{"compound": "Cu2SiS3", "space_group": "C2", "method": "DFT (r2SCAN)", "theoretical band gap [eV]": 0.84, "experiment": "Cu2SiS3 (phase not stated): band gap = 2.56 eV"}
{"compound": "Ca4ZnO5", "space_group": "I4/m", "method": "hybrid DFT (HSE06)", "theoretical band gap [eV]": 4.81}
{"compound": "tetragonal Pb2HfO4", "space_group": "I4/mmm, #139", "method": "hybrid DFT (HSE06)", "theoretical band gap [eV]": 2.94}
{"compound": "hexagonal LiSiB", "space_group": "P-6m2, #187", "method": "hybrid DFT (HSE06)", "theoretical band gap [eV]": 0.33}
{"compound": "rhombohedral Be2GaAlSbAsTe2", "space_group": "R3m, #160", "method": "r2SCAN+rVV10", "theoretical band gap [eV]": 1.02}
{"compound": "cubic Cs8PdI6", "space_group": "Pm-3m, #221", "method": "hybrid DFT (HSE06)", "theoretical band gap [eV]": 1.35}
{"compound": "tetragonal InBrF2", "space_group": "I41/amd, #141", "method": "G0W0 with spin-orbit coupling", "theoretical band gap [eV]": 5.88}
{"compound": "tetragonal Pd4BeI", "space_group": "I4/mmm, #139", "method": "DFT (r2SCAN)", "theoretical band gap [eV]": 0.00}